DFT results

Compound	System	Theory	Remark	Result
4-layer stack of BN in Ab Bc Ca Ac stacking	registry given bottom first, anions in caps	optB86b-vdW	not checked against measurements	distance between neighboring atomic planes at the interface of layers 1 and 2 from the bottom 3.258 Å; distance between neighboring atomic planes at the interface of layers 2 and 3 from the bottom 3.251 Å; distance between neighboring atomic planes at the interface of layers 3 and 4 from the bottom 3.275 Å
a 5-layer stack of WS2 in AbA CaC AcA CaC AbA stacking	sites lettered from the bottom, anions in capitals	r2SCAN+rVV10	-	distance between neighboring atomic planes at the interface of layers 1 and 2 from the bottom 3.128 Å; distance between neighboring atomic planes at the interface of layers 2 and 3 from the bottom 3.127 Å; distance between neighboring atomic planes at the interface of layers 3 and 4 from the bottom 3.127 Å; distance between neighboring atomic planes at the interface of layers 4 and 5 from the bottom 3.128 Å
5-layer stack of WSe2 in AbA BcB CaC AcA CbC stacking	registry given bottom first, anions in caps	r2SCAN+rVV10	-	distance between neighboring atomic planes at the interface of layers 1 and 2 from the bottom 3.278 Å; distance between neighboring atomic planes at the interface of layers 2 and 3 from the bottom 3.271 Å; distance between neighboring atomic planes at the interface of layers 3 and 4 from the bottom 3.259 Å; distance between neighboring atomic planes at the interface of layers 4 and 5 from the bottom 3.280 Å